r2SCAN meta-GGA predicts that LiHF2 in R-3m has a field gradient Vzz (Li) of 0.00 ×10²¹ V/m², a field gradient Vzz (H) of 0.87 ×10²¹ V/m², a field gradient's asymmetry (H) of 0.00, a quadrupole coupling size (H) of 0.060 MHz, a highest NQR line (H) of 0.045 MHz and a field gradient Vzz (F) of 10.4 ×10²¹ V/m².

r2SCAN meta-GGA gives Rb3Lu(BO3)2 in P-3m1 an electrons per atom (filled shells, Rb 4p) of 5.9, a band centre from the valence band top (filled shells, Rb 4p) of -9.98 eV, an electrons per atom (filled shells, Lu 5d) of 1.3, a band centre from the valence band top (filled shells, Lu 5d) of -3.40 eV, an electrons per atom (filled shells, Lu 4f) of 14 and a band centre from the valence band top (filled shells, Lu 4f) of -2.23 eV.

r2SCAN meta-GGA predicts that Sc2NiAs in Amm2 has an elastic constant (C44) of 59.2 GPa, an elastic constant (C55) of 77.4 GPa and an elastic constant (C66) of 85.3 GPa.

r2SCAN meta-GGA gives CaYGa2 in Amm2 a states at the Fermi level per eV per atom of its element (Ca 3d) of 0.27, a states at the Fermi level per eV per atom of its element (Y 4d) of 0.56, a states at the Fermi level per eV per atom of its element (Ga 4s) of 0.010 and a states at the Fermi level per eV per atom of its element (Ga 4p) of 0.38.

r²SCAN+rVV10 predicts that Rb2VAs2 in Ibam has a magnetic moment of 0.00 μB/atom.

r²SCAN+rVV10 gives Tl2MnCr2Te6 in C2/m a field gradient Vzz (Cr) of 0.73 ×10²¹ V/m², a field gradient's asymmetry (Cr) of 0.02, a quadrupole coupling size (Cr) of 2.65 MHz and a highest NQR line (Cr) of 1.33 MHz.

r2SCAN meta-GGA predicts that FeRuP in P4/nmm has a largest spin moment within a sphere of 2.64 μB.

r2SCAN meta-GGA predicts that BaMgPd in P4/nmm has a mean Bader basin volume (Ba) of 33.2 Å³, a mean Bader basin volume (Mg) of 8.2 Å³ and a mean Bader basin volume (Pd) of 44.2 Å³.

r2SCAN meta-GGA predicts that Ba2Pd6SiAs in R-3m has a wavelength (dip in reflectance) of 660 nm and a reflectance (dip in reflectance) of 43 %.

r²SCAN+rVV10 predicts that CsCdPdBr6 in C2 has an energy above hull of 95 meV/atom, a cohesive energy of 2.63 eV/atom and a density of 4.21 g/cm³.

r2SCAN meta-GGA gives YbZn2As2 in P-3m1 a mean Bader basin volume (Yb) of 16.6 Å³, a mean Bader basin volume (Zn) of 14.9 Å³ and a mean Bader basin volume (As) of 27.8 Å³.

r²SCAN+rVV10 predicts that PtAuInTe3 in Cmcm has a plasma frequency of 3.95 eV, a rms Fermi velocity of 6.90 ×10⁵ m/s, a resistivity times mean free path of 23.8 ×10⁻¹⁶ Ω m², a lowest plasma frequency of 3.52 eV, a highest plasma frequency of 4.47 eV and a resistivity times mean free path along best axis of 22.4 ×10⁻¹⁶ Ω m².

r²SCAN+rVV10 shifted to the HSE06 gap gives Ag3TeS3Br in R3m a refractive index at long wavelengths of 2.55, an electronic permittivity of 6.48, a refractive index at 589 nm of 2.85, a birefringence at long wavelengths of 0.171, a birefringence at 589 nm of 0.266 and an onset of direct absorption at 1 per μm of 2.31 eV.

r²SCAN+U predicts that MgNiPdF6 in P42nm has an electrons per atom (filled shells, Ni 3d) of 8.1, a band centre from the valence band top (filled shells, Ni 3d) of -2.55 eV, an electrons per atom (filled shells, Pd 4d) of 8.3, a band centre from the valence band top (filled shells, Pd 4d) of -1.64 eV, an electrons per atom (filled shells, F 2p) of 5.7 and a band centre from the valence band top (filled shells, F 2p) of -4.04 eV.

r2SCAN meta-GGA gives Hf2MnRh in P4/mmm a nearest neighbours (Hf–Mn) of 2.77 Å and a nearest neighbours (Hf–Rh) of 2.77 Å.

r2SCAN meta-GGA predicts that palladium (Pd) in R-3m has a colour CIELAB (L*) of 86, a colour CIELAB (a*) of 1, a colour CIELAB (b*) of 1 and a colour CIELAB (C*) of 1.

r²SCAN+rVV10 shifted to the HSE06 gap gives RbKPb2Sb2 in P3m1 a refractive index at 589 nm (across c) of 4.51 and a refractive index at 589 nm (along c) of 2.84.

r²SCAN+rVV10 predicts that RbCuZnSe2 in Cmme has an electrons per atom (filled shells, Se 4p) of 5.1 and a band centre from the valence band top (filled shells, Se 4p) of -2.67 eV.

r²SCAN+rVV10 predicts that BiAuS2 in P2/c has a volume of 26.6 Å³/atom.

r²SCAN+U+rVV10 predicts that NaHgMnCl5 in C2/c has a mean spins with what they induce (Mn) of 5 μB.

r2SCAN meta-GGA predicts that Ti10Sn6Si in P-31m has a states at the Fermi level of 0.67 per eV per atom.

r2SCAN meta-GGA predicts that Y4PdZn2Al in R-3m has an interband ε2 (3 eV) of 13 and an interband ε2 (5 eV) of 6.3.

r2SCAN meta-GGA predicts that Ti3CS3 in P21/m has a shear modulus of 72.3 GPa, a Young's modulus of 171 GPa, a Poisson ratio of 0.18, a density of 3.92 g/cm³, a hydrostatic bulk modulus of 87.8 GPa and a universal anisotropy index of 0.17.

r2SCAN meta-GGA gives KGd2AgS4 in Cmcm an energy above hull of 9 meV/atom, a cohesive energy of 4.78 eV/atom and a density of 4.99 g/cm³.